Computed values

Crystal  System  Functional  Remark  Stable charge state across the a-In2O3 band gap [e]
an O vacancy near the interface of amorphous HfO2 on amorphous In2O3  0.0 Å into the amorphous HfO2 from interface 1, at a site bonded to 3 Hf + 1 In  TASK  one site in one model; shallow levels aren't counted; a lower structure may be missing  2